formula & space group & theory & result \\
\hline
SrMnO$_3$ & Pnma, no. 62 & r²SCAN & formation energy from the elements -2.6 eV per atom \\
Li2MgS2 & P-3m1 & r²SCAN & mean atomic volume 16 A^3/atom \\